Computed values

ZrPd4Pt4 (space group Cm); r2SCAN+SOC; average volume per atom: 15.5 Å³/atom
tetragonal Cu2InPSe4 (space group I-42m, tetragonal); vdW-DF-cx; average volume per atom: 24.2 Å³/atom